First-principles data

compound	functional	remark	E(step foot) − E(terrace) [eV]
lone molybdenum adatom at a close-packed step on Mo(110) whose edge has titanium in every second site	PBEsol	the adatom is metastable, as it's lower once it enters or rearranges the surface; the added element's arrangement is assumed	-0.813